According to DFT-r2SCAN, the As<sub>i</sub>[0] defect in Th3P4-type Pa<sub>3</sub>As<sub>4</sub> (28 atoms/cell) has a max. displacement of host atoms of 0.262 Å.
According to DFT-r2SCAN, a neutral Te interstitial in Pb2SeTe [Pmm2] (32-atom cell) has a max. displacement of host atoms of 0.801 Å.
According to DFT-r2SCAN, a neutral F interstitial in Rb2NiF5 [P4/mmm] (32-atom cell) has a max. displacement of host atoms of 0.224 Å.
According to DFT-HSE06, the Cs<sub>i</sub>[0] defect in cesium hexachlorostannate [P-3m1, no. 164] (27 atoms/cell) has a max. displacement of host atoms of 2.454 Å.
According to DFT-r2SCAN, a neutral O interstitial in Na3Ba3SbBi2 [P31m] (27-atom cell) has a max. displacement of host atoms of 0.254 Å.
According to DFT-r2SCAN, the Ga<sub>i</sub>[0] defect in Ba-Pd-Zn-Ga compound Ba<sub>2</sub>Pd<sub>4</sub>Zn<sub>3</sub>Ga [P-4m2, no. 115] (30 atoms/cell) (remark: doubtful: a reported test of magnetic order or of stability may not show what is said of it) has a max. displacement of host atoms of 1.094 Å.
At the DFT-r2SCAN level, the La<sub>i</sub>[0] defect in La<sub>3</sub>SeO<sub>3</sub> [R-3, no. 148] (28 atoms/cell) shows a max. displacement of host atoms of 2.313 Å.
According to DFT-r2SCAN, the Li<sub>i</sub>[0] defect in ordered CdS<sub>0.5</sub>Se<sub>0.5</sub> [Cm, no. 8] (32 atoms/cell) has a max. displacement of host atoms of 0.165 Å.
According to DFT-r2SCAN, the H<sub>i</sub>[0] defect in Nb-W-Zn compound Nb<sub>14</sub>WZn [P4/mmm, no. 123] (32 atoms/cell) has a max. displacement of host atoms of 0.071 Å.
At the DFT-r2SCAN level, a neutral Sn-on-S antisite in CuSn2SeS3 [R-3m] (28-atom cell) shows a max. displacement of host atoms of 0.483 Å.
At the DFT-r2SCAN level, a neutral H interstitial in KYRuH6 [F-43m] (36-atom cell) shows a max. displacement of host atoms of 1.436 Å.
At the DFT-r2SCAN level, the Al<sub>i</sub>[0] defect in gallium aluminum arsenide (Ga<sub>2</sub>Al<sub>5</sub>As<sub>7</sub>) [Imm2, no. 44] (28 atoms/cell) shows a max. displacement of host atoms of 1.786 Å.
According to DFT-r2SCAN, a neutral C interstitial in Si7C [I-42m] (32-atom cell) has a max. displacement of host atoms of 0.890 Å.
At the DFT-r2SCAN level, the I<sub>i</sub>[0] defect in RaAlO<sub>6</sub>I [P312, no. 149] (27 atoms/cell) (remark: doubtful: the cell's symmetry or starting geometry may have kept it from a lower structure) shows a max. displacement of host atoms of 0.350 Å.
According to DFT-r2SCAN, the Zn<sub>i</sub>[0] defect in sodium calcium zinc oxide (Na<sub>2</sub>CaZn<sub>2</sub>O<sub>4</sub>) [C2/m, no. 12] (27 atoms/cell) has a max. displacement of host atoms of 1.055 Å.
At the DFT-r2SCAN level, the He<sub>i</sub>[0] defect in germanium dioxide [I-42d, no. 122] (24 atoms/cell) shows a max. displacement of host atoms of 0.046 Å.